Computed values

monoclinic hafnium(IV) oxide in #14, pair made of a substitutional Mg impurity at the Hf site and a substitutional W impurity at the Hf site, charge +1, spin 1/2, about C1 symmetry, nucleus: O with 3 Hf at 2.04 to 2.18 Å, 2.75 Å from the atom with the most spin; HSE (remark: this charge is never the stable one); principal component of A(¹⁷O) with the smallest absolute value: -1.39 MHz; oxygen-17 hyperfine interaction tensor eigenvalue with the middle absolute value: -1.75 MHz; ¹⁷O HFC principal value Aii (greatest in magnitude): -22.3 MHz; core spin-polarisation contribution to A_iso(¹⁷O): 5.69 MHz
Ga-Zn-O in the amorphous phase (Ga:Zn at. ratio 1:2), Zn atom (bonded to 4 O; 3.52 Å from the defect) at an O vacancy holding two H (charge +2; as one H on metal and a hydroxyl; the missing O was bonded to 1 Ga and 3 Zn; nearest metals Ga at 1.7 Å, Zn at 2.1 Å, Zn at 2.3 Å, Zn at 2.9 Å and Ga at 3.4 Å); r²SCAN (remark: such values missed their lab check; a learned potential made the glass); ⁶⁷Zn quadrupolar coupling constant C_Q: -26.9 MHz; quadrupolar asymmetry parameter ηQ: 0.87
the gas-phase protolysis MoCp2Cl2 + CH3OH → Mo(CH3O)CpCl2 + CpH; ωB97X-D3(BJ); entropy change from separated reactants to the triplet-path TS at 298 K and 1 bar: -159.4 J/(mol K); ΔZPE‡ relative to separated reactants (triplet path): -14.0 kJ mol⁻¹
Ga-Zn-O in the amorphous phase (Ga:Zn at. ratio 1:1), O atom (bonded to 2 Ga and 1 Zn at 1.81 to 1.94 Å), pristine structure from quench run 7; r2SCAN with semicore states (remark: such values missed their lab check; a learned potential made the glass); C_Q(¹⁷O): 5.24 MHz
reactant-side complex (gas-phase ligand exchange, MoH₂Cl₂ + AlH₃ → MoH₃Cl + AlH₂Cl), spin multiplicity 3; ωB97X-D3(BJ); length of the Mo–Cl bond that is cleaved in the reaction: 2.25 angstrom; MBO of the Mo–Cl bond that breaks in the reaction: 1.11; length of the Al–H bond that is cleaved in the reaction: 1.71 angstrom; MBO of the Al–H bond that breaks in the reaction: 0.45; distance between the Mo and H atoms that become bonded in the reaction: 1.80 angstrom; Mayer bond order for the molybdenum–hydrogen bond established in the course of the reaction: 0.48
amorphous In-Ga-Zn-O (In:Ga:Zn = 10:1:1), O atom (bonded to 2 In and 1 Ga at 2.02 to 2.18 Å), pristine structure from quench run 6; LAK on r2SCAN geometries (remark: such values missed their lab check; a learned potential made the glass); C_Q(¹⁷O): 4.40 MHz
cubic scandium sesquioxide in #206, substitutional N impurity at the O site, charge state -1, C1 symmetry; HSE06 at r2SCAN's lattice; ⟨d(N–Sc)⟩ over 4 Sc neighbors of the defect N: 2.065 angstrom
zinc-blende GaP in F-43m, Cd on Ga's site next to interstitial H, charge -1, spin 1/2, about C3v symmetry, nucleus: H with 1 P at 1.51 Å, part of the defect and with the most spin; PBEsol on HSE06 geometries (remark: this charge is never the stable one); A_iso(¹H): 237 MHz; ¹H anisotropic hyperfine constant b (A∥ = a + 2b): 1.26 MHz; integrated spin magnetization in the atom's Voronoi volume: 0.147 electrons
short-circuited TiN(111)/AlN(0001)/TiN(111) capacitor with a wurtzite film and Ti-terminated electrodes, 8 cation planes thick, rock-salt TiN strained to fit the film, abrupt single-domain model, with 1/3 N removed for each outermost cation at its top interface, polarized away from the top interface; spin-polarized r2SCAN+rVV10 on geometries relaxed without spin (remark: not checked against measurements; includes any change in the interface's reconstruction); energy change from the stoichiometric interface (relative to N2 at 0 K, uncorrected): 4.13 eV per N removed
reaction H2* → 2 H* on Si-terminated MnP-type RhSi(011) (axes b < a < c) precovered with 12.6 Si per nm², simulation cell of 1.58 nm² in the surface plane; RPBE//rev-vdW-DF2 (remark: not checked against measurements; the search may have missed a lower arrangement of the layer); reaction energy for separately adsorbed reactants and products: -0.60 eV
outward diffusion of O at the stepped Rh(211) surface, the most weakly bound atom of an adsorbed layer of 5.6 O atoms/nm² (4 per cell), with the others left on the surface, from its most stable site 2.15 to 4.3 Å deep to that up to 2.15 Å deep; BEEF-vdW on rescaled rev-vdW-DF2 geometries (remark: not checked against measurements); overall activation energy (no ZPE): 1.00 eV
zinc-blende InP in F-43m, C on P's site next to P on In's site, charge -1, C3v symmetry, local vibrational mode: the 2nd highest of 6, 2-fold degenerate; r²SCAN; harmonic vibrational frequency: 416 cm^-1; harmonic vibrational frequency (64-site supercell, single k-point): 410 cm^-1; harmonic frequency with ¹³C substituted for ¹²C at the defect C atom: 402 cm^-1
SiBr₃N(CH₃)₂ bound to the Si-terminated (210) face of HfSi (unit cell with b < c < a); RPBE//rev-vdW-DF2 (remark: the same calculation in rev-vdW-DF2 missed its lab check); energy of adsorption (negative = exothermic): 0.17 eV; formation energy relative to CH₄(g), NH₃(g), SiH₄(g), HBr(g) and H₂(g): 0.09 eV
amorphous In-Zn oxide (In:Zn = 1:1), In atom (with a share of the trapped electrons; neighbours O at 2.18, 2.23, 2.25 and 2.60 Å; nearest metal In at 3.07 Å; 1.58 Å from the defect) at an O vacancy with one H 2.2 Å away (charge -1; as H on metal; the missing O was bonded to 2 In and 1 Zn; the metals nearest to the vacant site are In at 1.6 Å, In at 1.8 Å, Zn at 2.3 Å, In at 3.2 Å and In at 3.3 Å); r²SCAN (remark: not checked against measurements; a learned potential made the glass; the structure isn't a minimum in HSE06; it may ionize in a larger cell; metals trap two of the electrons, and in HSE06 such forms are almost never as stable as charge +1; without the cell's charged background, about 0.2 eV higher per unit of positive charge; with the core hole its sign may differ); ΔEB(In 1s, initial state) with respect to the pristine-film In average: 0.32 eV; initial-state indium 1s core-electron binding energy minus that of the same atom without the defect: 0.30 eV
Pt in Fm-3m, Se on Pt's site at the intrinsic stacking fault on (111); PBEsol on r2SCAN geometries (remark: not checked against measurements; a lower structure may be missing); E_seg at the site nearest the fault plane, negative for binding: -0.206 eV
Si(111)(2×2) + 11.7 F/nm², adsorbed on the bare adatom–rest-atom surface, reaction 1/2 F2(g) → F(surface), lateral cell area of 1.53 nm²; RPBE//r2SCAN+rVV10 (remark: r2SCAN+rVV10 missed its lab check on metals; a rebuilt layer, which a real surface needn't reach); coverage-averaged reaction energy, 0 → this coverage: -4.20 eV; average ΔE of reaction over the coverage range from 10.4 per nm² to the present coverage: -4.11 eV